DFT results

At the LAK level, Co3Ni2Cu intermetallic [P-3m1] (remark: doubtful: it includes the strain energy of another functional's geometry) shows an E_f of 0.02 eV atom⁻¹.
According to PBEsol, the (100) surface of tetragonal BaPbO3 [I4/mcm] (6.0 Å film) has a surface formation energy of 0.70 J m-2.